Simulation summary

Formula; Space group; System; Functional; Remark; Result
Rb2MgFeH6; P-3m1; -; HSE06; doubtful; mean electron mass 1.10 m_e
BaO; -; (10-10) film, thickness ~8 Å, Sr replacing the outermost Ba atoms; rev-vdW-DF2; -; electron affinity 2.00 eV
Nb2FeZn; Cmmm; -; PBEsol; -; density of states within about 0.4 eV of the Fermi level 0.919 states/eV per atom
ordered Mg0.5Zn0.5S0.25Te0.75; Pm; I incorporated on the S sublattice (IS), substituted fraction x = 1/4; r2SCAN+SOC; doubtful; substitution energy 2.20 eV
Ga4N3As; Pm; neutral As vacancy (VAs) (site 1 of 2), 32-atom cell, chemical potentials of the pure elements; WC; doubtful: it includes the strain energy of another functional's geometry; defect formation energy -0.60 eV
WPt9In2; P4/mmm; Zn incorporated on the Pt sublattice (ZnPt) (site 1 of 4), 2.78% Zn-doped; PBEsol; -; density of states within about 0.4 eV of the Fermi level 0.491 states/eV per atom
(110)-oriented HfTiAuCu surface; P4mm; film thickness 11.6 Å; r2SCAN+SOC; -; work function 4.43 eV
Ra2ScPtO6; Fm-3m; -; OFR2; -; density of states within about 0.4 eV of the Fermi level 0.554 states/eV per atom